## a Si dangling bond (backed by two C and one N) with added S near the interface of nitrided SiO2 on 4H-SiC(11-20), 0.7 Å into the 4H-SiC from interface 2
TASK results
remark: one site in one model; shallow levels aren't counted; a lower structure may be missing
lowest-formation-energy charge state with the Fermi level at the valence band edge of 4H-SiC: 0.00 e
defect charge state with the Fermi level at the conduction band edge of 4H-SiC: -1 e